Si-H bond cleavage in Si(SiH3)3-H (Si cluster model) by aqueous F⁻ (4 further explicit waters, etchant at 1 mol/L, associative path) was studied in LC-ωPBE-D3(BJ)/SMD//B3LYP-D4 (remark: this method missed its lab check; the change with temperature is unreliable), where its log10 of the Eyring rate per bond in s⁻¹ (80 °C, 1 mol/L of etchant) equals -6.9.

the aqueous cleavage of the Si-N bond of SiH3-NHSiH3 (a cluster model of hydrogen-rich nitride or polysilazane) by F⁻ (3 further explicit waters, etchant at 1 mol/L, associative path) was studied in DLPNO-CCSD(T)/CBS//B3LYP-D4 plus ωB97M-V/SMD solvation (remark: this method missed its lab check; the change with temperature is unreliable; rough, as its top isn't a saddle; ωB97M-V's Si-N barriers are far below those from measured etch rates), where its log10 of the Eyring rate per bond in s⁻¹ (80 °C, 1 mol/L of etchant) equals -0.5.

Within ωB97M-V/C-PCM//B3LYP-D4, the splitting of the germanium model compound GeH2(GeH3)-GeH3 at the Ge-Ge bond by the OH⁻ anion in water (4 further explicit waters, etchant at 1 mol/L, direct path with no adduct) (remark: this method missed its lab check; the change with temperature is unreliable; ωB97M-V's barriers for Ge and SiGe are far above those from measured etch rates) is found to have a log10 of the Eyring rate per bond in s⁻¹ (80 °C, 1 mol/L of etchant) of -3.7.

Within r2SCAN-D4/SMD//B3LYP-D4, Si-O bond breaking by F⁻(aq) in SiGe modeled as a SiH2(GeH3)-OH cluster (3 further explicit waters, etchant at 1 mol/L, associative path) (remark: this method missed its lab check; the change with temperature is unreliable; rough, as its top isn't a saddle) is found to have a log10 of the Eyring rate per bond in s⁻¹ (80 °C, 1 mol/L of etchant) of -0.2.